Computed values

hybrid DFT (HSE06) gives the (1 0 0) face of LaPdZn$_{2}$Si in Imm2 (thickness t = 8.5 Å) (remark: doubtful: it includes the strain energy of another functional's geometry) a specific surface energy of 1.1 J m-2.

MACE-MPA-0 (machine-learned potential) predicts that BaIn2Ga2 in I4/mmm has a heat of formation of -0.4 eV/atom.

DFT (r2SCAN) gives a neutral missing Cu atom (site 3 of 5) in AgCu$_{9}$ in Pmmm (periodic cell with 40 atoms) an average outward breathing displacement of the defect's nearest neighbours of -0.030 Å and a maximum change in position of a host atom of 0.107 Å.

hybrid DFT (HSE06) gives neutral antisite Ca on the Ba sublattice in BaCaCuAl in R3m (28-atom host supercell, chemical potentials taken from the elemental phases) (remark: doubtful: it includes the strain energy of another functional's geometry) an energy of formation of -0.2 eV.